Formula & Space group & System & Functional & Result \\
\hline
Mg-La-Cu-Al compound MgLaCu$_{2}$Al & I$\bar{4}$m2 & (100) surface, thickness t = 8.3 Å & LDA & work function 3.63 eV \\
Ti-W-Co-Al compound Ti$_{2}$WCo$_{3}$Al$_{3}$ & Amm2 & - & LDA & density of states within about 0.4 eV of the Fermi level 0.735 states/eV per atom \\